First-principles data

When a neutral O interstitial in YCu7O12 (Im-3) (40-atom cell, from the pure elements) is calculated with r²SCAN, the E_f is 2.57 eV.
When tetragonal intermetallic Sr2Pt4GaAl3 (P-4m2, #115) is calculated with HSE06, the mean density of states in a window of roughly ±0.4 eV centred on EF is 0.377 states/eV per atom.
When Ca3Ga2O6 (I4/mmm) is calculated with PET-OMAD-S (machine-learned potential), the volume is 12.2 A^3/atom.
When a S atom occupying a N lattice site (next to 6 Ta) in trigonal tantalum molybdenum nitride (Ta3MoN2) (P3m1, #156) (sublattice concentration 1/8) is calculated with HSEsol, the mean density of states in a window of roughly ±0.4 eV centred on EF is 0.440 states/eV per atom.
We ran r²SCAN on hexagonal barium platinate (P63mc, #186) (remark: doubtful) and found that its hole eff. mass (directional harmonic avg.) is 2.585 m0.
When Nb substituting for Cu in delafossite YCuO2 (R-3m) (14.3% Nb) is calculated with r²SCAN (remark: doubtful: the cells may differ in a second way, such as a distortion that only some of them made, so their differences needn't come from the stated change), the maximum spin magnetic moment on a single atom is 0.736 μ_B.
When ScNi5 (Cmmm) is calculated with TASK, the calculated band gap Eg is 0.00 eV.
When a Ga atom occupying an Al lattice site (site 1 of 5) in tetragonal intermetallic MgLa2Al7 (P-4m2, #115) (sublattice concentration 1/28) is calculated with optB88-vdW (remark: doubtful: it includes the strain energy of another functional's geometry), the substitution energy is -0.01 eV.
We ran MS-B86bl on the (10-11) surface of Ta3C2 (R-3c) (9.0 Å film) and found that its mean density of states in a window of roughly ±0.2 eV centred on EF is 0.539 states/eV per atom.
We ran HSE12s on rhombohedral hafnium vanadium selenide (Hf2VSe6) (R-3, #148) and found that its maximum spin magnetic moment on a single atom is 1.862 μ_B.
When monoclinic intermetallic Ag2In3 (C2/m, #12) is calculated with MACE-MPA-0 (machine-learned potential), the ΔEf is 0.00 eV atom⁻¹.
When Mn substituting for Cu (site 1 of 2) in FrRbCu2Te2 (Cm) (1 in 12) is calculated with HSE06, the calculated largest energy gap near the Fermi level is 0.613 eV, the calculated HOMO-LUMO energy gap ΔEHL is 0.405 eV, the total spin moment ms of the cell is 4 μ_B and the maximum spin magnetic moment on a single atom is 4.031 μ_B.
When a neutral vacant Rh site in tetragonal yttrium rhodium platinum silicide (YRhPtSi2) (I-4m2, #119) (25-atom host supercell, chemical potentials taken from the elemental phases) is calculated with r2SCAN+SOC (remark: doubtful: it includes the strain energy of another functional's geometry), the E_f is 1.83 eV.
We ran vdW-DF3-opt1 on a sheet of Sc2CF2 (R-3m) (1 layer) and found that its electron affinity (EA) is 4.24 eV.
When Zn substituting for Ga (site 2 of 3) in La2NiGa8 (Cmmm) (1 in 24) is calculated with PBEsol, the substitution energy is 0.36 eV.
We ran HSE06 on monoclinic NaMg2AlSeS3 (Cm, #8) and found that its ΔEf is -1.39 eV atom⁻¹.
We ran LDA on a sheet of ZrSnTe4 (Cmc21) (2 layers) and found that its E_vac − E_VBM is 4.62 eV.
We ran r2SCAN+rVV10 on a Re atom occupying a Ni lattice site in hexagonal perovskite barium nickelate (sublattice concentration 1/6) and found that its calculated largest energy gap near the Fermi level is 0.881 eV and its calculated HOMO-LUMO energy gap ΔEHL is 0.000 eV.
We ran HSE06 on the (010) surface plane of orthorhombic lead tin telluride (PbSn2Te3) (Immm, #71) (film thickness 15.9 Å) and found that its average nearest-neighbor distance is 3.062 Å, its slab thickness between the outermost nuclei is 12.84 Å and its minimum distance between any two atoms is 2.985 Å.
We ran r2SCAN+rVV10 on a nanosheet of rhombohedral titanium dichloride (R3m, #160) (1 monolayer) and found that its energy of cleavage is 0.27 J/m².
We ran HSE06 on orthorhombic lanthanum cerium copper oxide (La3CeCu2O8) (Amm2, #38) and found that its calculated band gap Eg is 0.00 eV.
We ran r²SCAN on the (100) surface plane of tetragonal intermetallic Hf8Al (I4/mmm, #139) (film thickness 9.4 Å) and found that its mean density of states in a window of roughly ±0.2 eV centred on EF is 1.040 states/eV per atom.
When the (100) surface plane of beta-TiCu4 (film thickness 4.5 Å) is calculated with HISS (remark: doubtful: it includes the strain energy of another functional's geometry), the E_surf is 1.61 J/m².
We ran PET-MAD-S 1.6 (machine-learned potential) on Ti8MoWRh6 (I4/mmm) and found that its ΔEf is -0.67 eV atom⁻¹.
We ran HSE06 on the (001) surface plane of orthorhombic lanthanum chromium sulfide (LaCrS3) (Pnma, #62) (film thickness 19.4 Å) and found that its calculated band gap Eg is 0.90 eV.
We ran PET-MAD-S 1.6 (machine-learned potential) on a neutral vacant W site (site 4 of 4) in trigonal VW4CN4 (P3m1, #156) (40-atom host supercell, chemical potentials taken from the elemental phases) and found that its E_f is -1.47 eV.
When tetragonal BeTl2SiTe4 (I-42m, #121) is calculated with MS0 (remark: doubtful: it includes the strain energy of another functional's geometry), the ΔEf is -0.22 eV atom⁻¹.
When Si substituting for Ga (site 1 of 3) in Sr2Cu3Ga4Ge (P-4m2) (25% Si) is calculated with r²SCAN, the lattice constant a is 4.185 Å, the cell parameter along the c axis is 10.67 Å, the average bond length at the dopant site (4 nearest neighbors) is 2.466 Å and the relative change in volume per atom is -2.242 %.
When a sheet of In2Sb2S3Te3 (Pm) (1 layer) is calculated with r2SCAN+D3(BJ) (remark: doubtful), the workfunction is 5.27 eV.
We ran r2SCAN+D3(BJ)-ATM on the (100) surface plane of tetragonal CaIr2SiGe (P4/nmm, #129) (film thickness 8.3 Å) and found that its workfunction is 4.15 eV.
We ran r2SCAN+rVV10 on monoclinic Ga4Se3S (C2/m, #12) and found that its calculated band gap Eg is 1.58 eV.
When Al substituting for As in Sc4AsTe3 (Cmmm) (1 in 4) is calculated with PBEsol, the substitution energy is 2.73 eV.